Task: estimate the DFT (r2SCAN) result for monoclinic Ti6C5 (titanium carbide) in C2/m, No. 12.
Answer: E_f -1.0 eV/atom

Q: What does DFT (PBE) give for orthorhombic ZrHf2Nb2N5 (zirconium hafnium niobium nitride) in Imm2, No. 44?
A: The E_f is -1.4 eV/atom.

Task: estimate the DFT (PBE) result for cubic PbHfO3.
Answer: E_f -2.6 eV/atom

Task: estimate the DFT (PBEsol) result for cubic Ru-Ni-Ga compound RuNi2Ga in Fm-3m, No. 225.
Answer: E_f 0.0 eV/atom

Q: What does r²SCAN+D4 give for AgCu2Br3 in I-4m2 (remark: doubtful: it includes the strain energy of another functional's geometry)?
A: The E_f is -0.5 eV/atom.

Q: What does SevenNet-l3i5 (machine-learned potential) give for trigonal Y2GaN3 (yttrium gallium nitride) in P3m1, No. 156?
A: The E_f is -1.1 eV/atom.

Task: estimate the PET-OMat-S (machine-learned potential) result for rhombohedral CSi11 in R3, No. 146.
Answer: E_f 0.1 eV/atom

Task: estimate the MACE-MPA-0 (machine-learned potential) result for monoclinic Si2GeO6 in C2, No. 5.
Answer: E_f -2.6 eV/atom

Q: What does r²SCAN+SOC give for hexagonal ordered NaMg0.5Cd0.5 in P63/mmc, No. 194?
A: The E_f is 0.0 eV/atom.

Task: estimate the SCAN result for monoclinic HfTi2IrSi4 (hafnium titanium iridium silicide) in Pm, No. 6 (remark: doubtful: it includes the strain energy of another functional's geometry).
Answer: E_f -0.6 eV/atom

Task: estimate the DFT (r2SCAN) result for a two-dimensional structure of TiF3 (titanium fluoride).
Answer: E_f -3.5 eV/atom

Task: estimate the DFT (PBEsol) result for tetragonal Y2Ga2AlN5 (yttrium gallium aluminum nitride) in I-4m2, No. 119.
Answer: E_f -1.0 eV/atom